Calculated properties

Crystal & Case & Method & ¹⁴N quadrupole coupling constant e²qQ/h [MHz] & Spin-up minus spin-down electron count in the atom's Voronoi cell [electrons] \\
\hline
wurtzite AlN & Zr$_{Al}$–H$_{i}$ center, charge -1, spin 1/2, about Cs symmetry, nucleus: N with 4 Al at 1.83 to 1.92 Å, 3.63 Å from the atom with the most spin & r2SCAN on HSE06 geometries & -0.82 & 0.024 \\